DFT results

At the HSE06 + SOC level, holes in Y2Ge2O7 in P43212 (remark: The holes are so heavy that they may hop rather than move in bands, which the calculation assumes) shows an absolute Seebeck coefficient S(T = 600 K) at doping level N = 1e+18 cm⁻³ of 842 uV/K, an absolute Seebeck coefficient S(T = 600 K) at doping level N = 1e+19 cm⁻³ of 644 uV/K, an absolute Seebeck coefficient S(T = 600 K) at doping level N = 1e+20 cm⁻³ of 446 uV/K and an absolute Seebeck coefficient S(T = 600 K) at doping level N = 1e+21 cm⁻³ of 250 uV/K.
At the r2SCAN level, MnP-type ZrTe in Pnma shows an average Zr vibrational frequency ω$_{av}$ of 153 cm⁻¹ and an average Te vibrational frequency ω$_{av}$ of 126 cm⁻¹.